| compound | system | theory | remark | m_Hirshfeld(Sn) [μB] | net spin magnetization [μB] |
|---|---|---|---|---|---|
| one Sn atom on free-standing monolayer 1T-HfSe2 with two Se vacancies, one in each face and as close as they can be | at the transition state for passing through | r2SCAN+rVV10 | the spin state depends on the k-mesh | 0.27 | 0.0 |